Simulation summary

Within HSE06, indium substituting for silicon near the interface of amorphous SiO2 on amorphous InGaZnO4 (2.1 Å into the amorphous SiO2 from interface 2, at a site bonded to 4 O) (remark: one site in one model; a metastable level; includes a wider rearrangement of the stack; not converged with the cell's size; this method missed its lab check) is found to have a transition level above valence band of amorphous InGaZnO4 (0/-1) of 0.84 eV, a transition level below conduction band of amorphous InGaZnO4 (0/-1) of 1.78 eV, a transition level above valence band of amorphous SiO2 (0/-1) of 1.86 eV and a transition level below conduction band of amorphous SiO2 (0/-1) of 5.61 eV.